First-principles data

Q: What does PBEsol give for HgBa2CdO4 in P4/mmm?
A: The volume is 20.2 Å³ per atom.

Q: What does PET-OMat-S (machine-learned potential) give for ScCo4Si in P-6m2 (-2.4% biaxial strain in the (0001) plane)?
A: The volume is 12.5 Å³ per atom.